Simulation summary

formula & system & method & remark & mean ICOHP of the intact back bonds to Sn before the modification (surface O bonded to 1 H of the added atoms) [eV] & mean ICOHP of the intact back bonds to Sn after the modification (surface O bonded to 1 H of the added atoms) [eV] \\
\hline
initially clean rutile SnO2(110) with 1.6 adsorbed HF molecules per nm² & surface unit cell of 1.29 nm² & r²SCAN+rVV10 & from a provisional projection; sensitive to the slab's thickness & -6.07 & -4.16 \\